Simulation summary

[r2SCAN+rVV10] BiKP2S7 (#14): shear modulus = 12.4 GPa, Young's modulus = 31.9 GPa, Poisson ratio = 0.29, density = 3.34 g/cm³, hydrostatic bulk modulus = 24.6 GPa, universal anisotropy index = 0.74
[r2SCAN] AgNi2VSe4 (P-42m): mean Bader charge (Ag) = 0.31 e, mean Bader charge (Ni) = 0.37 e, mean Bader charge (V) = 1.32 e, mean Bader charge (Se) = -0.59 e
[r2SCAN] BiNiSe (P213): reflectance (450 nm) = 56 %, reflectance (550 nm) = 52 %, reflectance (633 nm) = 51 %, reflectance (650 nm) = 51 %
[r2SCAN] ZnNi3C (#221): nearest neighbours (Ni–C) = 1.87 Å, nearest neighbours (Ni–Zn) = 2.64 Å
[r2SCAN+rVV10] TiFeTe2 (#53): formation energy = -0.52 eV per atom
[HSE06] LiCs2PS4 (#2): calculated least direct gap = 4.02 eV, calculated band gap with spin-orbit coupling = 4.01 eV
[r2SCAN shifted to the HSE06 gap] Os2SrRb2O7 (#139): refractive index at 589 nm (across c) = 3.11, refractive index at 589 nm (along c) = 2.62
[r2SCAN] BeZn4S5 (#119): bulk modulus = 82 GPa